Computed values

Crystal, Space group, Case, Functional, Remark, Result
"Zn and Ge co-doped wurtzite GaN (25% and 25% of cation sites, respectively)", -, "stress-free, Ga24Zn12Ge12N48 SQS supercell, one configuration", DFT-HSE06, not checked against measurements, "ε11^S (static, ⊥ c) 10.01; static dielectric tensor component ε33 at fixed strain 10.83"
bare Au(111), -, "ordered monolayer of the sulfonic acid C4H10O3S (R-SO3H → RSO3* + ½ H2, R = butyl)", optB88-vdW on rev-vdW-DF2 geometries, "not checked against measurements; without the herringbone reconstruction; a small difference, which magnifies errors", ΔE_rxn per additional molecule for a coverage change from 3.43 to 3.92 nm⁻² (exothermic if negative) -1.1 eV; ΔE_rxn per additional molecule for a coverage change from 3.92 to 4.58 nm⁻² (exothermic if negative) -0.8 eV
bond scission in adsorbed SiCl3N(CH3)2 yielding SiCl2N(CH3)2* + Cl* on the Ni/Si termination of NiSi(010) (Miller indices for b < a < c), -, -, rev-vdW-DF2, this method missed its lab check, transition-state energy relative to the adsorbed reactant 0.16 eV; ETS relative to the gas-phase reactant -0.51 eV
"slab model of the tetragonal HfO2 (101) surface (P42/nmc, free-standing, 6 cation layers)", -, "indexed on a 3.6 × 3.6 × 5.2 Å cell, with 2 H2O taken up on each face, doped with 1 Si for Hf per 45 Å² cell, dopants in the second cation layer at the face with the lower vacuum level before doping", r2SCAN+rVV10, not checked against measurements; sensitive to the arrangement of H, "vacuum-level offset relative to its undoped value (high-E_vac face minus low-E_vac face, labelled prior to doping) 0.72 eV"
one adsorbed O atom on the bare (110) surface of InAs, -, -, r2SCAN+rVV10, not checked against measurements, "adatom adsorption energy, E_ads = E(slab+atom) − E(slab) − E(atom) -4.094 eV"
WN, Pm-3m, "Re impurity, rich limits from the elemental reference phases or the onset of spontaneous vacancy formation, neglecting secondary compound phases", DFT-r2SCAN, not checked against measurements, "equilibrium activation energy for diffusion by the interstitial mechanism, relative to its most stable site (W-rich limit) 5.96 eV; equilibrium activation energy for diffusion by the interstitial mechanism, relative to its most stable site (N-rich limit) 6.92 eV"
amorphous 4:1:1 indium-gallium-zinc oxide, -, "O atom (neighbours In at 2.09 Å (which has 4 O), In at 2.17 Å (6 O), In at 2.19 Å (5 O), In at 2.27 Å (6 O)), pristine structure from quench run 7, 1 eV line broadening, absolute energy scale set by the measured peak of ZnO", r2SCAN with half a core hole, such values missed their lab check; a learned potential made the glass, "photon energy at which the O K-edge absorption cross section first reaches 0.25 Mb 531.50 eV; centre of gravity of the oxygen K-edge X-ray absorption spectrum over 528–548 eV 538.28 eV; photon energy of the 1st of 3 absorption maxima at the oxygen K edge 534.0 eV; E_peak (O K-edge XAS, 2nd of 3 peaks) 536.4 eV; photon energy at the 3rd of 3 O K-edge absorption maxima 539.6 eV"
monoclinic HfO2, P2_1/c, "C_O-Sn_Hf, O site, CN = 3 (Hf), d_avg = 2.08 Å, M = 0 μB (q = +2), 1 μB (q = +1), metastable at q = +2", HISS, "a lower electronic state was found; one charge is never the lowest (negative U); such barriers missed their lab check, and real ones can be far lower", "classical electron capture barrier at charge +2 from the configuration coordinate diagram 1.15 eV; activation barrier for capture of an electron at charge +2, Marcus model 1.01 eV"
gas-phase oxidative addition Rh(C2H4)2(acac) + N2H4 → Rh(C2H4)2(acac)(NH2)2, -, acac: acetylacetonate, ωB97M-V//ωB97X-D3(BJ), this method missed its lab check on transition metals' reaction enthalpies, "reaction enthalpy ΔHr (298 K) 17.0 kJ/mol; ΔG_rxn (100 °C, 1 bar) 72.7 kJ/mol; ΔG_rxn (200 °C, 1 bar) 87.4 kJ/mol; ΔG_rxn (300 °C, 1 bar) 101.7 kJ/mol; ΔG_rxn (400 °C, 1 bar) 115.7 kJ/mol"
beta-Ga2O3, C2/m, "Bi on Ga's site, charge +1, spin 1/2, on the Ga site with 6 O at a mean 2.00 Å, about Cs symmetry, nucleus: Bi with 6 O at 2.14 to 2.25 Å, part of the defect and with the most spin", r2SCAN on HSE06 geometries, -, net unpaired spin inside the atomic Voronoi polyhedron 0.204 electrons
gas-phase protolysis Ir(EtCp)(CO)2 + N2H4 → Ir(NH2NH)(CO)2 + EtCpH, -, EtCpH: 1-ethylcyclopentadiene, PW6B95-D3(BJ)//ωB97X-D3(BJ), the same calculation in ωB97M-V missed its lab check on activation energies, activation enthalpy at 298 K relative to the separated reactants on the singlet surface 111.5 kJ/mol
H2* → 2 H* on silicon-terminated TaSi2(10-12) precovered with 9.2 chlorine atoms per square nanometre, -, surface cell area 1.53 nm², harmonic transition-state theory on RPBE//rev-vdW-DF2, "the surface itself rearranges; the layer rearranges into a lower form than its reference; the layer has a lower arrangement that the search missed; counts from the reactant's rearranged layer; the top may be too high, as its layer is in a higher form than the reactant's; may include a further rebuilding of the surface; the layer is metastable; getting through the layer probably has a higher barrier", log10 of the forward rate constant in s⁻¹ at 200 °C 2.5; log10 of the forward rate constant in s⁻¹ at 300 °C 3.6; log10 of the forward rate constant in s⁻¹ at 400 °C 4.5
interstitial Mg in amorphous SiOCN containing 11% H, -, "0 charge state, average over supercells", PBEsol on r2SCAN geometries, not checked against measurements; the glass is a bond-switching model; a lower path may be missing, "Em (10 Å, from lowest-energy site) 2.14 eV"
Hf2Si2O5N2 glass, -, "reaction Hf-N + HCl → Hf-Cl + H-N of one molecule with one Hf-N bond, at one 2.17 Å bond picked as typical, with the attacked Hf bonded to 3 N and 5 O, and the leaving N to 1 Si and 3 Hf at angles of 90°, 109° and 125° to the bond", PBE0-D3(BJ) on r2SCAN+rVV10 geometries, the same calculation in r2SCAN+rVV10 missed its lab check on reaction energies; a learned potential made the glass; other bonds change too; the search is unsure in glasses with a metal; the molecule falls apart with no barrier; the attacked bond doesn't fully break, "ΔE_rxn (vs. free molecule + empty glass, negative = favourable) 1.40 eV"
"Si-O bond breaking by H2O2(aq), without O-O scission, in SiO2 modeled as a SiF3-OSiH3 cluster", -, "3 added explicit waters, c(etchant) = 1 mol/L, associative path instead of the lowest path located", r2SCAN-D4/SMD//B3LYP-D4, this method missed its lab check, Gibbs free energy of activation ΔG‡ at 25 °C for the greatest climb from the reactants or any previously reached minimum 52.4 kJ/mol
GeSe2 glass, -, "reaction Ge-Se + HBr → Ge-Br + H-Se of one molecule with one Ge-Se bond, one bond selected for low ETS, r = 2.5 Å, CN(attacked Ge) = 3 Se, CN(leaving Se) = 2 Ge, θ(Ge–Se–Ge) = 93°", PBE0-D3(BJ) on r2SCAN+rVV10 geometries, the same calculation in r2SCAN+rVV10 missed its lab check on reaction energies; a learned potential made the glass, "ΔE_rxn (vs. free molecule + empty glass, negative = favourable) -0.37 eV"